{"formula": "RuMnO4", "sg": "Cmmm", "xc": "PBEsol", "remark": "doubtful", "formation energy [eV per atom]": -1.4}